Simulation summary

zinc-blende AlAs (F-43m), Mo on Al's site, charge +1, 2 unpaired electrons, no free-carrier scattering, 1e20 defects/cm³ / PBEsol (partly with r2SCAN force constants) + T-matrix and Boltzmann transport (remark: the same calculation in r2SCAN missed its lab check on dopants that give free carriers; the defect's scattering is probably a little low; leaves out scattering by the defect's spin or reorientation) / κ$_L$ at 200 K 45.6 W/mK / κ$_L$ at 400 K 26.0 W/mK / κ$_L$ at 600 K 18.2 W/mK
amorphous indium gallium zinc oxide with an atomic ratio of In:Ga:Zn = 5:1:3, O atom (neighbours In at 2.15 Å (which has 5 O), In at 2.18 Å (5 O), Zn at 2.21 Å (5 O), In at 2.32 Å (5 O), In at 2.58 Å (6 O); 2.78 Å from the defect) at an O vacancy (charge +1; the missing O was bonded to 2 In and 2 Zn; nearest metals Zn at 1.7 Å, In at 2.1 Å, In at 2.2 Å, Zn at 2.9 Å and Zn at 3.4 Å) / r²SCAN (remark: a learned potential made the glass; the structure isn't a minimum in HSE06; it may ionize in a larger cell; this form is never the stable one in HSE06) / s-projected atomic spin population (PAW sphere) 0.005 electrons / spin-up minus spin-down p occupancy of the atom's PAW sphere 0.050 electrons
the aqueous oxidation of the Si-Si bond of Si(SiH3)(OH)F-SiH3 (a cluster model of silicon) by H2O2, 3 further explicit waters, etchant at 1 mol/L, multistep oxidation / ωB97M-V/C-PCM//B3LYP-D4 (remark: this method missed its lab check; in ωB97M-V/SMD it lies below a neighboring minimum, so is no barrier from that side) / activation free energy ΔG‡ from the isolated reactants to TS1 at 25 °C (H transfer with formation of the Si-O bond) 38.5 kJ mol⁻¹
2H-WSe$_2$ (P6$_3$/mmc), vacancy-vacancy pair ($\mathrm{Vac_{Se}}$–$\mathrm{Vac_{W}}$), 2H polytype, at the measured lattice, charge 0, atom: Se with 2 W at 2.49 to 2.50 Å and 1 Se at 3.14 Å, 2.6 Å from the defect / r²SCAN / Se Bader charge q (ground state) -0.50 e / Bader charge difference Δq of Se (defective minus pristine crystal) 0.04 e
H solute at the Σ3 (112)[1-10] STGB in fcc Rh, one solute atom per 0.71 nm² / RPBE (remark: only its sign in r2SCAN was checked against measurements) / Rice-Wang change in work of separation per solute atom, solute at its most stable site on either fracture surface (negative if embrittling) -0.57 eV
the reaction SiBr3* → SiBr2* + Br* on Si-terminated TaSi2(10-12) / optB88-vdW//rev-vdW-DF2 (remark: not checked against measurements) / surface reaction energy ΔE, each adsorbate in its own cell -0.30 eV
(101) surface of α-cristobalite SiO$_2$ bearing 2.4 trimethylsiloxy and 2.4 OH groups per square nanometer, N atom (in F2N; bonded to 2 F, and to C of the surface) of reacted NF3 (split into CH3F2N (with CH3 from the slab, with no bond to the surface) and F (on Si)), coverage 0.61 per nm² / r2SCAN ΔSCF on r2SCAN+rVV10 geometries (remark: not checked against measurements; one of several forms of this termination; other products may be lower; less sure, as electrons probably drifted into a level that the hole pulls down) / E$_B$(N 1s) − E$_B$(N 1s of N bonded to 3 F in gas-phase NF$_3$) -5.39 eV / screening term in ΔE$_B$(N 1s) relative to N bound to 3 F in NF$_3$(g) -1.57 eV
F_ad on the S-terminated surface of free-standing monolayer MoSSe (Janus 2H) / rev-vdW-DF2 (remark: such values missed their lab check) / (0/+1) thermodynamic transition level above the valence band edge 0.59 eV / (0/+1) thermodynamic transition level below the conduction band edge 1.02 eV / position of the +1/0 defect transition level relative to E$_{vac}$ -5.27 eV / (-1/0) thermodynamic transition level above the valence band edge 1.10 eV / (-1/0) thermodynamic transition level below the conduction band edge 0.51 eV / position of the 0/-1 defect transition level relative to E$_{vac}$ -4.76 eV